DFT results

[PBEsol ΔSCF on r2SCAN+rVV10 geometries] clean α-Al2O3(0001) slab, surface Al atom (bonded to 3 O, and to S of the adsorbate; 0.4 Å above the adsorbate-free surface's top heavy atom) beside adsorbed atomic S, adsorbed at an areal density of 0.73/nm² (remark: its lab check passed, but had no case like this; its calibration, in a metal, may not carry over): core-level Al 2p3/2 binding energy (from the vacuum level of the adsorbate-free surface, calibrated to one measured line) = 78.68 eV
[PBEsol on r2SCAN geometries] single interstitial Sb atom in a-Cu50Ta50, geometry-optimized from the largest cavities, site average (remark: not checked against measurements; a learned potential made the glass): solution energy (against bulk Sb) = 0.59 eV, solution energy at the easiest hop's saddle (against bulk Sb) = 1.71 eV
[PBEsol] (101)-oriented alpha-cristobalite SiO2 with 4.9 Q3 Si-OH surface sites per nm², band of the Hf-O stretch of OH bonded to Hf (mixed with the bend of OH bonded to Hf; the 3rd highest in wavenumber of 3 such; 2 modes per cell) at the reacting site before the step Hf-O-H* + InMe3 → Hf-O-InMe2* + CH4 (earlier: HfCl4 binds at O-H and loses Cl as HCl, then H2O replaces the grafted group's Cl with OH, releasing HCl (three times)), cell area 1.6 nm² (remark: not checked against measurements): infrared intensity (per cell, field normal to the surface) = 2.5 km/mol
[r2SCAN+rVV10] CaTiO3–CaZrO3 perovskite superlattice with (111) orientation, 2 cation layers alternating with 2, unstressed Pc phase (remark: not checked against measurements): mean bond length of Ca = 2.448 Å, shortest bond of Ca = 2.293 Å, effective coordination number of Ca = 6.9, largest displacement of Ca from its ideal site = 0.37 Å, mean bond length of Ti = 1.972 Å, shortest bond of Ti = 1.935 Å
[finite-field PBEsol] otherwise H-terminated Si(110), those unreacted Si-H bonds that were held in place (9 per cell) around the step SbH3(g) → SbH2* + H* (at two bonded surface atoms (bare Si and bare Si)), cell area 1.3 nm² (remark: not checked against measurements; each bond is taken as a local mode): summed infrared intensity of their stretches (before the step, field normal to the surface) = 67 km/mol
[r²SCAN] cubic RuAl [Pm-3m, cubic], substitutional Be on the Al site (BeAl), chemical-potential range limited by precipitation of the pure elements or by vacancies forming spontaneously, without other compounds as competing phases (remark: not checked against measurements): solution energy (Ru-rich, Be from bulk Be) = 0.10 eV, solution energy (Al-rich, Be from bulk Be) = 1.52 eV
[B3LYP-D4/C-PCM] intermediate in the aqueous cleavage of the Si-H bond of SiH(SiH3)(OH)-H (a cluster model of silicon) by F⁻, 3 further explicit waters, etchant at 1 mol/L, associative path; at this point: adduct: Si-H distance (bond to the leaving group) = 1.485 Å, Si-F distance (new bond) = 1.884 Å, angle between the new bond and the bond to the leaving group = 86 degrees
[ωB97X-D3(BJ)] TS of the protolysis Al(C2H5)2(CH3O)(g) + CH3OH(g) → Al(C2H5)(CH3O)2(g) + C2H6(g), along the singlet reaction coordinate: Al-C distance (breaking bond) = 2.12 Å, Al-C Mayer bond order (breaking bond) = 0.68, H-O distance (breaking bond) = 1.18 Å, H-O Mayer bond order (breaking bond) = 0.49, Al-O distance (forming bond) = 1.87 Å, Al-O Mayer bond order (forming bond) = 0.62